Computed values

r²SCAN predicts that lanthanum gadolinium oxide (La15GdO24) [#5] has an average Bader charge of La of 2.10 e, an average Bader charge of Gd of 2.13 e and an average Bader charge of O of -1.40 e.

r2SCAN+rVV10 gives C8H8Cl4N4Zn [#63] a second-order elastic constant C44 of 11.2 GPa, a second-order elastic constant C55 of 8.2 GPa and a second-order elastic constant C66 of 6.1 GPa.

r²SCAN gives Ca2Pd3AuAs4 [P-4m2] an electric field gradient Vzz at Ca of 0.35 ×10²¹ V/m², a calcium electric field gradient (EFG) asymmetry parameter of 0.62, an absolute value of the nuclear quadrupole coupling constant of calcium of 0.348 MHz and a highest Ca NQR frequency of 0.072 MHz.

r2SCAN+rVV10 gives Cu2KIBr2 [#11] an average Bader charge of K of 0.85 e, an average Bader charge of Cu of 0.41 e, an average Bader charge of I of -0.37 e and an average Bader charge of Br of -0.65 e.

r2SCAN+rVV10 predicts that rubidium neptunium zirconium sulfide (Rb2Np2ZrS6) [#12] has an electron mass parallel to the b-axis of 0.22 m0, a mn* at 5° to the bc-plane normal of 0.66 m0 and an electron effective mass at 5° from the c axis of 1.6 m0.

r2SCAN+rVV10 predicts that rubidium cadmium indium chloride (Rb2Cd2InCl7) [#139] has a n(Rb 4p) per atom summed over filled states of 6.0, a VBM-referenced center of mass of the occupied Rb 4p partial DOS of -9.06 eV, a n(Cd 4d) per atom summed over filled states of 10, a VBM-referenced center of mass of the occupied Cd 4d partial DOS of -6.89 eV, a n(In 5s) per atom summed over filled states of 2.0 and a VBM-referenced center of mass of the occupied In 5s partial DOS of -1.44 eV.

r²SCAN gives ordered W0.5Mo0.5Ni2 [#47] an average interband contribution to Im(ε) in the 800–2500 nm range of 39.

r2SCAN+SOC gives Mg2CaAsN [#123] a VB split-off energy of 0.20 eV, a valence-band spin-splitting energy of 0.00 meV, a valence-band spin-splitting coefficient α of 0.00 eV Å, a spin-splitting energy ΔE (CB) of 0.00 meV and a spin-splitting coefficient α for conduction electrons of 0.00 eV Å.

r2SCAN+U gives Cu5Cr2O18P4 [#12] a formation energy of -1.95 eV/atom.

r²SCAN gives the Ru-Ta-Sn compound Ru2TaSn [#139] (remark: metallic, and in good metals electrons carry most of the heat) a B/G of 3.31, a speed of longitudinal sound waves of 5.05 km/s, a transverse speed of sound of 2.35 km/s, an average sound velocity of 2.64 km/s, a Debye temperature θD of 312 K and a minimum lattice thermal conductivity κ_min of 0.85 W/m-K.

r²SCAN predicts that thallium silver manganese selenide (Tl3AgMn2Se6) [#12] has an electric field gradient Vzz at Ag of 2.09 ×10²¹ V/m², a silver electric field gradient (EFG) asymmetry parameter of 0.24, an electric field gradient Vzz at Mn of 0.72 ×10²¹ V/m², a manganese electric field gradient (EFG) asymmetry parameter of 0.15, an absolute value of the nuclear quadrupole coupling constant of manganese of 5.75 MHz and a highest Mn NQR frequency of 1.72 MHz.

r²SCAN predicts that zirconium nickel germanide (ZrNiGe) [#11] has a formation energy of -0.81 eV/atom.

r²SCAN gives the Ba-Cu-Sn compound Ba6Cu2Sn7 [#12] a calculated band gap including spin-orbit coupling of 0.00 eV.

r²SCAN gives europium scandium arsenide (EuScAs) [#139] a magnetic polarization J of 1.28 T and a degree of spin polarisation at the Fermi energy of 76 %.

r²SCAN predicts that BaSrIn [Pnma] has a CIELAB lightness of 77, an a* value of 0.00, a CIE b* of 12 and a chroma (C*ab) of 12.

r²SCAN gives the Ca-Rh-Ga compound Ca3Rh2Ga3 [#62] an average Bader charge of Ca of 1.36 e, an average Bader charge of Rh of -1.42 e and an average Bader charge of Ga of -0.42 e.